Calculated properties

According to N12, InRh₂Fe (P4/mmm, no. 123) has a formation energy from the elements of -0.21 eV/atom.

According to HSE06, InScN₂ (R3̄m, no. 166) (at a pressure of 8 GPa) has a theoretical smallest direct gap of 4.186 eV.